1. TiMoTe4 [P-6m2], under +1.5% of biaxial strain in the (0001) plane: LDA (VWN) electronic DOS in a window of about ±0.4 eV centered on the Fermi energy 0.421 states/eV per atom
2. beta-tin Si [No. 141]: GGA-PBEsol electronic DOS in a window of about ±0.4 eV centered on the Fermi energy 0.389 states/eV per atom